DFT results

orthorhombic GaAlTe₂ (space group Cmc2₁), non-spin-polarized / r2SCAN+rVV10 / formation energy: -0.4 eV per atom
In2Zr6C3S6 (space group R-3), (0001) surface / r²SCAN / surface energy: 0.1 J/m²
LaTiSbO6 (space group P2/c) / r²SCAN / formation energy: -2.9 eV per atom
orthorhombic ZrCo₂Si₂ (space group Pbcm) / r²SCAN / largest atomic moment: 0.67 μB / magnetisation: 0.14 T / size of the spin polarisation at Fermi level: 4 % / lead of parallel spins over the best other order: 7 meV per magnetic atom
monoclinic AgInSi₂O₆ (space group C2/c) / r²SCAN / volume: 12 Å³ per atom
rhombohedral Ga₂CrTe₃ (space group R3m) / r2SCAN+D4 (remark: the magnetic order is undecided) / net magnetic moment: 0.0 μB per atom
orthorhombic BiSb₃O₆ (space group Pnma) / HSE / calculated band gap: 3.9 eV
MgFeO2 (space group Pmma) / r2SCAN+U / net magnetic moment: 0.0 μB per atom
Hf2TiO6 (space group C2/c) / HSEsol / volume: 11 Å³ per atom
Co4GeAs3 (space group Pm) / r²SCAN / bulk modulus: 171 GPa
rhombohedral NaBe₂AlO₄ (space group R3̄m) / r²SCAN / shear modulus: 133 GPa / Young's modulus: 320 GPa
orthorhombic LaY₂O₄ (space group Cmcm) / r²SCAN / volume: 15 Å³ per atom
monoclinic LuCuS₂ (space group C2/m) / r2SCAN+rVV10 / net magnetic moment: 0.0 μB per atom
orthorhombic LuHf₂ZrN₅ (space group Cmc2₁) / r²SCAN / density: 10.29 g/cm³ / energy above competing phases: -22 meV/atom / cohesive energy: 7.11 eV/atom
BaSrZrNbO6 (space group R-3) / HSE / calculated band gap: 2.0 eV
orthorhombic Ta₂Pd₃ (space group Pmmm) / r²SCAN / volume: 16 Å³ per atom
cubic Ba₂MgMoO₆ (space group Fm3̄m) / r2SCAN+rVV10 / formation energy: -3.0 eV per atom
monoclinic Y₇Al₈ThO₂₄ (space group Pm) / r²SCAN / largest atomic moment: 0.20 μB / magnetisation: 0.00 T / lead of parallel spins over the best other order: -5 meV per magnetic atom
Gd4Cr4SiO20 (space group I41/a) / r²SCAN / formation energy: -2.7 eV per atom
tetragonal MgGeN₂ (space group I4̄2d), (102) surface / r²SCAN / surface energy: 2.0 J/m²
monoclinic CsC₆O₃NH₄ (space group P2₁/c), (001) surface / r²SCAN / surface energy: 0.1 J/m²
monoclinic KPtVO₄ (space group C2/m), (001) surface, slab: large / the study of adsorption in HSE06 (starting from r2SCAN+rVV10's structures) / adsorption energy of H by HSE06: 0.16 eV
orthorhombic AcTe₃ (space group Cmcm) / r2SCAN+rVV10 / volume: 34 Å³ per atom
Li2Mg2Hf3N6 (space group R-3m) / r²SCAN / formation energy: -1.6 eV per atom